DFT results

- bare W(110), Ti atom (bonded to 4 N) of intact adsorbed Ti(NMe2)4, coverage 0.88 per nm²: RPBE ΔSCF on r2SCAN+rVV10 geometries (remark: not checked against measurements; at best metastable, as a reacted form is lower; less sure for a transition metal in a compound) core-level Ti 2p3/2 binding-energy shift (relative to Ti bonded to 4 N in gaseous Ti(NMe2)4, after adding the adsorbate-free surface's work function) -0.99 eV
- m-hafnium oxide, La-vacancy pair (La_{Hf}–v_{O}), charge -1, on the O site with 3 Hf at 2.04 to 2.14 Å, atom: O with 2 Hf at 1.98 to 2.08 Å and 1 La at 2.24 Å, 2.2 Å from the defect: r2SCAN ΔSCF (remark: such values missed their lab check) O 1s core-level shift relative to the same site in the perfect crystal -0.61 eV, O 1s core-level binding energy shift relative to the average over O sites in the perfect crystal -0.85 eV, initial-state O 1s binding-energy shift with respect to the corresponding site in the pristine crystal -0.58 eV, final-state term of the O 1s CLS (referenced to the equivalent site in the defect-free bulk) -0.03 eV